{"compound": "Sc4V6C9", "space_group": "#8", "system": "no spin", "method": "DFT (r2SCAN)", "density [g/cm³]": 4.89, "cohesive energy [eV/atom]": 6.51, "states at Fermi level [per eV per atom]": 0.30}
{"compound": "nickel monophosphide", "space_group": "#36", "method": "DFT (r2SCAN)", "density [g/cm³]": 6.08, "energy above competing phases [meV/atom]": 45, "cohesive energy [eV/atom]": 4.46, "states at Fermi level [per eV per atom]": 0.37}
{"compound": "CsTa8Ru4S2", "space_group": "Cmcm", "method": "r2SCAN+rVV10", "density [g/cm³]": 11.21, "energy above competing phases [meV/atom]": 187, "cohesive energy [eV/atom]": 7.15, "states at Fermi level [per eV per atom]": 0.72}
{"compound": "Ti8ON7", "space_group": "#225", "method": "DFT (r2SCAN)", "density [g/cm³]": 5.41, "cohesive energy [eV/atom]": 6.66, "states at Fermi level [per eV per atom]": 0.389}